Simulation summary

At the r2SCAN level, Tl3CdNi4O14 (R-3m) shows a formation enthalpy of -0.86 eV/atom.

At the r2SCAN+U level, Al2VO4 (Imma) shows a formation enthalpy of -2.99 eV/atom.

At the r2SCAN+rVV10 level, YReNSeF2 (C2/m) shows a formation enthalpy of -2.33 eV/atom.

At the r2SCANh level, Zn2HfSnW2O12 (P21212) shows a formation enthalpy of -2.35 eV/atom.

According to r2SCAN, MgVN2 (R-3m) (no spin) has a formation enthalpy of -1.12 eV/atom.

According to r2SCAN+rVV10, NaInS2 (I-42d) has a formation enthalpy of -1.05 eV/atom.

According to r2SCAN+rVV10, Ag3ZrNbS5 (P-1) has a formation enthalpy of -0.94 eV/atom.

At the r2SCAN level, CuIrO2 (R-3m) shows a formation enthalpy of -0.58 eV/atom.

According to r2SCAN+rVV10, In2HfGeTe6 (C2) has a formation enthalpy of -0.35 eV/atom.

At the r2SCAN level, AgGaO2 (silver gallium oxide) (I-42d) shows a formation enthalpy of -1.33 eV/atom.

At the r2SCAN+rVV10 level, AsTeSe2 (P1) shows a formation enthalpy of -0.03 eV/atom.

According to r2SCAN, Mg3ZrO5 (Cmcm) has a formation enthalpy of -3.16 eV/atom.

At the r2SCAN+rVV10 level, CaY2Po4 (Cmcm) shows a formation enthalpy of -1.38 eV/atom.

At the r2SCAN level, W3C2 (P63/mcm) shows a formation enthalpy of 0.04 eV/atom.

According to r2SCAN, Co6C9H14Se6 (Cm) has a formation enthalpy of -0.16 eV/atom.

At the r2SCAN+rVV10 level, MgO (magnesium oxide) (P63/mmc) shows a formation enthalpy of -2.90 eV/atom. Experimentally, MgO (fcc, Fm-3m) has a formation enthalpy of -143.84 kcal/mol (298 K).